Simulation summary

| Compound | Symmetry | Case | Method | Remark | low-frequency dielectric constant | expt. |
|---|---|---|---|---|---|---|
| AgGaGeSe4 | I-4 | using the AgGaSiSe4 cell parameters | DFT (PBEsol) | doubtful | 13 | - |
| alpha-PbO2-type SnO2 | Pbcn | - | DFT (PBEsol) | doubtful | 13 | SnO2 (cassiterite, P42/mnm): static permittivity 14 (natural mineral, dielectric-liquid separation method) |